With PBEsol on HSE06 geometries, we obtain for In-site Au (Au(In)) in bixbyite In2O3 (Ia-3) (charge +1, spin 1/2, on the In site with 6 O at a mean 2.18 Å, about Ci symmetry, nucleus: In with 6 O at 2.12 to 2.27 Å, 3.38 Å from the atom with the most spin, mean of 2 alike) (remark: this charge is never the stable one) a local spin population from Voronoi analysis of 0.000 electrons.
With DFT-LDA, we obtain for wurtzite GaN alloyed with Ca and Si at 8.33% and 8.33% of the cation sites, respectively ((0001) film, equibiaxial strain 0%, one SQS realization (Ga40Ca4Si4N48), single polarization domain) (remark: not checked against measurements) a stiffness matrix element C11 of 322 GPa, a stiffness matrix element C12 of 130 GPa, a stiffness matrix element C13 of 108 GPa, a stiffness matrix element C33 of 346 GPa and a stiffness matrix element C44 of 83 GPa.
With r2SCAN+rVV10, we obtain for the etch step *ZrF4 + HCl(g) → *ZrF4-Cl + H (on 1 O), where Cl is shared with Zr (HCl splitting its H-Cl bond) on fluorinated monoclinic ZrO2(-111), with 18.0 F per nm² (site Zr initially bonded to O at 1.97, 1.99, 2.24 Å and F at 2.02, 2.07, 2.16, 2.36 Å, 1.33 nm² cell) (remark: the saddle may be that of another motion; the surface is metastable, as it has a lower form) a μ⊥(TS) − μ⊥(initial surface) per cell, positive toward the vacuum of -0.07 e Å.
Calculations on F elimination from adsorbed SiFI2 to adsorbed SiI2 on Si-terminated ZrSi2(021) (lattice axes c < a < b) with optB88-vdW//rev-vdW-DF2 (remark: not checked against measurements) yield a reaction energy with each species adsorbed separately of -0.21 eV.
With optB88-vdW//rev-vdW-DF2, we obtain for SiH3CH3 adsorbed on Si-terminated tetragonal MoSi2(112) precovered with 19.4 Mo per nm² (1.24 nm² cell) (remark: the same calculation in rev-vdW-DF2 missed its lab check on clean surfaces; an adsorbed state may be short-lived; it may split as it lands; it binds differently on the clean surface) a change in adsorption energy relative to the clean surface (positive = weaker binding) of -1.70 eV.
With r2SCAN on r2SCAN+rVV10 geometries, we obtain for Mo-site-doped 2H-MoS2 (P63/mmc) with an atomic ratio Re/(Mo + Re) of 2% (3.7×10²⁰ cm⁻³) (bulk layered material, ordered neutral dopants, lattice constants fixed at pristine r2SCAN+rVV10 values, SOC neglected) (remark: not checked against measurements) a change in energy on doping of the lowest level arising from the conduction band edge splitting of -0.041 eV, a spectral weight of the lowest CBM-derived level of 79 %, a conduction band edge shift ΔEc on doping (second-lowest split level) of 0.004 eV and a spectral weight of the second-lowest level formed by splitting of the conduction band edge Ec of 16 %.
With HSE06 on r2SCAN geometries, we obtain for an O vacancy holding one H (charge 0; as H on metal; the missing O was bonded to 2 In and 2 Zn; nearest metals Zn at 1.8 Å, Zn at 2.0 Å, Ga at 3.3 Å, In at 3.3 Å and In at 3.4 Å) in reduced-density amorphous InGaZnO4 (ρ = 5.24 g cm⁻³) (remark: not checked against measurements; a learned potential made the glass; it may ionize in a larger cell; this form is never the stable one in HSE06) a root-mean-square width of the entire electron spin resonance spectrum arising from indium, gallium and hydrogen hyperfine interactions of 579.1 mT, an overall ESR hyperfine broadening from In, Ga and H nuclei (standard deviation σ, single dominant nucleus excluded) of 19.4 mT and an unpaired-spin participation ratio relative to the cell size (about 170 atoms) of 0.025.
Calculations on an O atom (neighbours Zn at 1.95 Å (which has 4 O), Zn at 1.97 Å (4 O), Zn at 1.97 Å (4 O), Zn at 2.13 Å (4 O); 2.77 Å from the defect) at interstitial H (charge -1; as H on metal; nearest metals Zn at 1.7 Å, Zn at 1.8 Å, Zn at 2.9 Å, Zn at 2.9 Å and In at 3.1 Å) in amorphous In-Ga-Zn oxide (In:Ga:Zn = 5:1:6) with HSE06 ΔSCF on r2SCAN geometries (remark: not checked against measurements; a learned potential made the glass; usually not the lowest form at this charge; without the cell's charged background, about 0.2 eV higher per unit of positive charge) yield a core-electron binding energy shift ΔCEBE of O 1s from the O mean in the defect-free film of -0.03 eV.
Calculations on a near-interface Si dangling bond with two Si and one Ge back-bonds in the HfO2/SiO2/Si-strained Si0.75Ge0.25(001) stack (0.4 Å into the Si0.75Ge0.25 from interface 1, the upper (001) face of Si0.75Ge0.25 against SiO2, total charge 0, reaction: Si-H + H′2 → Si-H′ + HH′) with RPBE + transition-state theory with a kT/h prefactor (remark: one path at one site in one model; more than one step, with one saddle converged; the same calculation in HSE06 missed its lab check) yield a lg(kf/s⁻¹), ZPE-corrected, at 125 °C of -19.0, a lg(kf/s⁻¹), ZPE-corrected, at 400 °C of -5.7, a log10(k_rev/s⁻¹) with zero-point energy correction at 125 °C of -15.3 and a log10(k_rev/s⁻¹) with zero-point energy correction at 400 °C of -3.5.
Calculations on a pair made of a substitutional B dopant and a substitutional B dopant (B(C)–B(C)) in C (Fd-3m) (charge -1, spin 1/2, about D3d symmetry, nucleus: C with 4 C at 1.54 Å, 4.25 Å from the atom with the most spin, mean of 6 alike) with HSE yield an A(¹³C) principal value (smallest in magnitude) of 0.42 MHz, a middle principal component of the carbon-13 HFC tensor (ordered by magnitude) of 0.46 MHz, a ¹³C hyperfine tensor eigenvalue with the largest absolute value of 1.61 MHz and a core-polarization contribution to the ¹³C isotropic hyperfine coupling constant of -0.32 MHz.
With r²SCAN, we obtain for a substitutional Ti dopant (Ti(Au)) in Au (Fm-3m) a q_Bader(Ti) of 1.63 e, a μ(Ti) of 0.82 μ_B, a defect relaxation volume of -0.8 Å³ and a closest Ti-Au contact of 2.86 Å.
With r2SCAN+rVV10 with HSE06 band edges, we obtain for Mg-site Pb (Pb(Mg)) in CdMg3Te4 (P-43m) (atomically ordered alloy) (remark: such peaks were too low in GaN) an emission peak energy for radiative electron capture in charge state +1 of 1.60 eV.